r2SCAN+rVV10 gives Sc₃AsSeS in P3m1 a middle principal plasma frequency normalised by the highest of 1, a solar absorptance of a flat surface of 51 %, a light transmittance τ_v of a layer of thickness 10 nm under daylight illumination of 62 %, a LSPR quality factor −ε′/ε″ (λ = 633 nm) of 0.00, a reflectivity R(λ = 633 nm) of 18 % and a difference in reflectivity between polarization directions at a wavelength of 633 nm of 3 points.
r2SCAN meta-GGA gives HfTi5N4 in C2/m a middle principal plasma frequency normalised by the highest of 0.88, a solar absorptance of a flat surface of 43 %, a light transmittance τ_v of a layer of thickness 200 nm under daylight illumination of 0.00 %, a LSPR quality factor −ε′/ε″ (λ = 555 nm) of 0.16, a reflectivity R(λ = 555 nm) of 54 % and a difference in reflectivity between polarization directions at a wavelength of 555 nm of 9 points.
r2SCAN meta-GGA predicts that the Li-Zr-Ga-Al compound Li₄ZrGa₆Al₉ in R-3m has a middle principal plasma frequency normalised by the highest of 1, a solar absorptance of a flat surface of 23 %, a light transmittance τ_v of a layer of thickness 10 nm under daylight illumination of 11 %, a LSPR quality factor −ε′/ε″ (λ = 532 nm) of 0.80, a reflectivity R(λ = 532 nm) of 75 % and a difference in reflectivity between polarization directions at a wavelength of 532 nm of 0 points.
r2SCAN+rVV10 gives the lanthanum tin sulfide LaSnS in P4/nmm a middle principal plasma frequency normalised by the highest of 1, a solar absorptance of a flat surface of 49 %, a light transmittance τ_v of a layer of thickness 10 nm under daylight illumination of 52 %, a LSPR quality factor −ε′/ε″ (λ = 633 nm) of 0.00, a reflectivity R(λ = 633 nm) of 45 % and a difference in reflectivity between polarization directions at a wavelength of 633 nm of 12 points.
r2SCAN meta-GGA predicts that the Ba-La-Ir compound Ba₃LaIr in P4/mmm has a middle principal plasma frequency normalised by the highest of 0.78, a solar absorptance of a flat surface of 47 %, a light transmittance τ_v of a layer of thickness 10 nm under daylight illumination of 39 %, a LSPR quality factor −ε′/ε″ (λ = 633 nm) of 0.29, a reflectivity R(λ = 633 nm) of 53 % and a difference in reflectivity between polarization directions at a wavelength of 633 nm of 2 points.
r2SCAN+rVV10 predicts that zirconium monoarsenide in Fm-3m has a middle principal plasma frequency normalised by the highest of 1, a solar absorptance of a flat surface of 44 %, a light transmittance τ_v of a layer of thickness 10 nm under daylight illumination of 39 %, a LSPR quality factor −ε′/ε″ (λ = 633 nm) of 0.00, a reflectivity R(λ = 633 nm) of 35 % and a difference in reflectivity between polarization directions at a wavelength of 633 nm of 0 points.
r2SCAN meta-GGA predicts that the scandium thorium sulfide ScThS₃ in Cmcm has a middle principal plasma frequency normalised by the highest of 0.50, a solar absorptance of a flat surface of 70 %, a LSPR quality factor −ε′/ε″ (λ = 1064 nm) of 0.09, a reflectivity R(λ = 1064 nm) of 44 % and a difference in reflectivity between polarization directions at a wavelength of 1064 nm of 29 points.
r2SCAN+rVV10 gives Cu₂ZnGeTe₃S in Cm (remark: only rough, in a semimetal) a middle principal plasma frequency normalised by the highest of 0.68.
r2SCAN meta-GGA predicts that the uranium vanadium carbide U₂V₂C₃ in C2/m has a middle principal plasma frequency normalised by the highest of 0.77, a solar absorptance of a flat surface of 44 %, a light transmittance τ_v of a layer of thickness 10 nm under daylight illumination of 23 %, a LSPR quality factor −ε′/ε″ (λ = 633 nm) of 0.00, a reflectivity R(λ = 633 nm) of 53 % and a difference in reflectivity between polarization directions at a wavelength of 633 nm of 4 points.
r2SCAN meta-GGA gives the Ir-Bi compound IrBi₂ in P2₁/c (remark: only rough, in a semimetal) a middle principal plasma frequency normalised by the highest of 0.99.
r2SCAN meta-GGA predicts that Ta6Zn7 in R-3m has a middle principal plasma frequency normalised by the highest of 0.72, a solar absorptance of a flat surface of 42 %, a light transmittance τ_v of a layer of thickness 200 nm under daylight illumination of 0.00 %, a LSPR quality factor −ε′/ε″ (λ = 555 nm) of 0.05, a reflectivity R(λ = 555 nm) of 54 % and a difference in reflectivity between polarization directions at a wavelength of 555 nm of 10 points.
r2SCAN meta-GGA predicts that the hafnium nitride Hf₁₆N₁₅ in Im-3m has a middle principal plasma frequency normalised by the highest of 1, a solar absorptance of a flat surface of 25 %, a light transmittance τ_v of a layer of thickness 10 nm under daylight illumination of 37 %, a LSPR quality factor −ε′/ε″ (λ = 633 nm) of 1.33, a reflectivity R(λ = 633 nm) of 76 % and a difference in reflectivity between polarization directions at a wavelength of 633 nm of 0 points.